Task: estimate the DFT (PBEsol) result for TiZnSn (P6₃/mmc) (same cell size and shape as TiZnAl).
Answer: calculated bandgap energy 0.0 eV